Compound & Case & Method & Remark & Surface stress along the 5.81 Å cell edge (tensile positive) [N/m] & τ$_⊥$ (surface stress normal to the 5.81 Å cell edge, tension positive) [N/m] & Absolute off-diagonal component of the surface stress tensor, with one axis along the 5.81 Å cell edge [N/m] \\
\hline
unsupported (100) nanosheet of 6 cation layers taken from the θ polymorph of Al$_2$O$_3$ (C2/m) & indexed on a 11.8 × 2.9 × 5.6 Å cell, 2×1 cell, with 1 × (O replaced by 2 F) on each face per 33 Å² cell & r2SCAN+rVV10 & not checked against measurements & -0.40 & 0.45 & 0.00 \\